Formula; Symmetry; Case; Theory; Average outward movement of the atoms coordinating the defect site [angstrom]; Maximum host-atom displacement [angstrom]
Ta2Mo; I4/mmm; neutral Mo vacancy, 27-atom cell; DFT (r2SCAN); -0.048; 0.048
Ba₂Ag₄Sn₃Ge; P4̄m2; neutral Ag_{Sn} (4-fold site), supercell of 30 atoms; DFT (PBEsol); -0.009; 0.113
Ga3Al3P5Sb; Cm; neutral P vacancy (site 2 of 5), 36-atom cell; DFT (PBEsol); -0.130; 0.527
RuCo₂PtAl₄; R3̄m; neutral Al_{Pt}, supercell of 32 atoms; DFT (r2SCAN); -0.005; 0.030
Zr10In3Bi3; P-62m; neutral Zr-on-Bi antisite, 32-atom cell; DFT (r2SCAN); -0.041; 0.228
MoVS3Se; Pmm2; neutral V vacancy (next to 2 S and 4 Se), 24-atom cell; r2SCAN+D3(BJ); 0.067; 0.118
Cr₃GaTiSe₈; R3m; neutral Ti_{Cr}, supercell of 26 atoms; DFT (r2SCAN); 0.039; 0.130
LaYGa2; P4/mmm; neutral La vacancy, 32-atom cell; DFT (r2SCAN); -0.091; 0.313